DFT results

r²SCAN predicts that a neutral Si antisite on the Sn site (site 4 of 4) in Si3GeSn2 (P3m1) (36-atom simulation cell) has a density of states within about 0.4 eV of the Fermi level of 0.163 states/eV per atom.
PBEsol predicts that Fe4Pt5 (I4/mmm) has a density of states within about 0.4 eV of the Fermi level of 0.994 states/eV per atom, a spin polarisation near the Fermi level of -41.53 % and a largest spin moment on one atom of 2.894 μB.
r2SCAN+SOC gives Ta7In (Cmmm) a density of states within about 0.4 eV of the Fermi level of 0.831 states/eV per atom.
LAK predicts that ZrCoNi5Si6 (Cmm2) (remark: doubtful: the average over energy may be far from the value at the Fermi level itself, and can even change the other way) has a density of states within about 0.4 eV of the Fermi level of 0.563 states/eV per atom.
BEEF-vdW predicts that a Cu dopant on an Au site in Sr2Au (I4/mcm) (site fraction 1/8) has a density of states within about 0.4 eV of the Fermi level of 0.797 states/eV per atom.
HSE06 gives Mo substituting for Ti (site 4 of 4) in HfTi7N8 (C2/m) (1 in 21) (remark: doubtful: the cells may differ in a second way, such as a distortion that only some of them made, so their differences needn't come from the stated change) a density of states within about 0.4 eV of the Fermi level of 0.289 states/eV per atom.
r2SCAN-L gives a neutral Nb monovacancy (14-fold site) in Nb6CP2 (C2/m) (27-atom simulation cell) a density of states within about 0.4 eV of the Fermi level of 0.496 states/eV per atom.
HSE06 predicts that an As dopant on a Ge site in Co6SiGe2 (P-62m) (site fraction 1/6) (remark: doubtful: the cells may be in different spin or electronic states, so their differences needn't come from the stated change) has a density of states within about 0.4 eV of the Fermi level of 0.177 states/eV per atom, a spin polarisation near the Fermi level of 20.74 %, a net spin moment of the cell of 22.98 μB and a largest spin moment on one atom of 1.789 μB.
r²SCAN predicts that CrPt5As (P4/mmm) has a density of states within about 0.4 eV of the Fermi level of 0.700 states/eV per atom, a spin polarisation near the Fermi level of 62.79 % and a largest spin moment on one atom of 3.392 μB.
HSE06 gives a Sn dopant on a Ni site in D011 nickel trialuminide (site fraction 1/8) a density of states within about 0.4 eV of the Fermi level of 0.204 states/eV per atom.
vdW-DF2 predicts that Ta2Mo3S5Se5 (P1) has a density of states within about 0.4 eV of the Fermi level of 0.419 states/eV per atom.
r²SCAN gives DyAgCu4 (F-43m) (remark: doubtful) a density of states within about 0.4 eV of the Fermi level of 1.043 states/eV per atom and a spin polarisation near the Fermi level of -54.54 %.
r²SCAN predicts that a Ba dopant on a Sr site in Sr2Ag4ZnSn3 (C222) (site fraction 1/6) has a density of states within about 0.4 eV of the Fermi level of 0.421 states/eV per atom.
r2SCAN+SOC predicts that a neutral Au-on-Y antisite in Y3AuAl3Si2 (P31m) (54-atom cell) has a density of states within about 0.4 eV of the Fermi level of 0.422 states/eV per atom.
HSE06 gives La8P4S3 (C2/m) a density of states within about 0.4 eV of the Fermi level of 0.417 states/eV per atom.
r²SCAN gives Ta3Ru3GeSi2 (P-62m) a density of states within about 0.4 eV of the Fermi level of 0.555 states/eV per atom.
PBEsol predicts that a P dopant on a C site (next to 6 Ta) in Ta4VC5 (I4/mmm) (site fraction 1/25) (remark: doubtful: the cells may differ in a second way, such as a distortion that only some of them made, so their differences needn't come from the stated change) has a density of states within about 0.4 eV of the Fermi level of 0.411 states/eV per atom.
v2-sregTM gives a neutral Mg monovacancy in MgRh4Al3 (P4/mmm) (32-atom simulation cell) a density of states within about 0.4 eV of the Fermi level of 0.267 states/eV per atom.
r2SCAN+D3(BJ) gives a neutral Ge monovacancy in SrCa2In2Ge (Cmcm) (36-atom simulation cell) a density of states within about 0.4 eV of the Fermi level of 0.433 states/eV per atom.
rVV10 predicts that Sb substituting for Te (site 3 of 3) in Hf4S5Te3 (Pm) (1 in 6) has a density of states within about 0.4 eV of the Fermi level of 0.205 states/eV per atom.
r2SCAN+rVV10 gives a Sn dopant on an Al site in CoPtNiAl (Cm) (site fraction 1/9) a density of states within about 0.4 eV of the Fermi level of 0.777 states/eV per atom, a spin polarisation near the Fermi level of -47.44 %, a net spin moment of the cell of 22 μB and a largest spin moment on one atom of 1.790 μB.
r²SCAN predicts that HfTiTa2Si2 (Fmm2) has a density of states within about 0.4 eV of the Fermi level of 0.491 states/eV per atom and an energy of mixing from TiTaSi and HfTaSi in the I4/mmm structure of 10.01 meV/atom.
PBEsol predicts that a neutral Ti interstitial in Zr2Ti3Al (P-62c) (36-atom cell) has a density of states within about 0.4 eV of the Fermi level of 1.124 states/eV per atom.
PBEsol gives a Cd dopant on an Au site in CaAuGa6 (P4/mmm) (site fraction 1/4) a density of states within about 0.4 eV of the Fermi level of 0.289 states/eV per atom.
r²SCAN gives a Pb dopant on a Ga site (site 3 of 3) in Ba2MgGa4Al3 (C222) (site fraction 1/12) a density of states within about 0.4 eV of the Fermi level of 0.274 states/eV per atom.
BEEF-vdW gives a neutral B interstitial in MgCu9In2 (C2/m) (36-atom simulation cell) a density of states within about 0.4 eV of the Fermi level of 0.338 states/eV per atom.
r²SCAN gives a Zn dopant on a Pd site (11-fold site) in Pd5AuAs (P4/mmm) (site fraction 1/20) a density of states within about 0.4 eV of the Fermi level of 0.457 states/eV per atom.
LDA predicts that Sr3Au4Cu2 (C2/m) has a density of states within about 0.4 eV of the Fermi level of 0.385 states/eV per atom.
HSE06 gives Sr substituting for Ba in Ba4Zn4N (I4/mmm) (1 in 16) a density of states within about 0.4 eV of the Fermi level of 0.621 states/eV per atom.
PBEsol predicts that a vanadium dopant on a Hf site in LaHf2Pd9 (P4/mmm) (site fraction 1/4) has a density of states within about 0.4 eV of the Fermi level of 0.312 states/eV per atom, a spin polarisation near the Fermi level of 49.42 %, a net spin moment of the cell of 1.027 μB and a largest spin moment on one atom of 1.287 μB.
HSE06 predicts that Co2In3 (P-3m1) has a density of states within about 0.4 eV of the Fermi level of 0.365 states/eV per atom, a spin polarisation near the Fermi level of -39.38 % and a largest spin moment on one atom of 1.789 μB.
HSE06 predicts that a neutral native N interstitial in ZrWN2 (P-6m2) (32-atom simulation cell) has a density of states within about 0.4 eV of the Fermi level of 0.282 states/eV per atom.